formula; symmetry; system; functional; remark; result
La3Pd2Sn4(010); C2/m; 9.4 Å thick film; GGA-PBEsol; -; density of states within about 0.2 eV of the Fermi level 0.704 states/eV per atom
CuHg2AlTe4; Pmn2_1; point defect Ni_Al, 1/4 substitution; r²SCAN+rVV10; doubtful; substitution energy 1.71 eV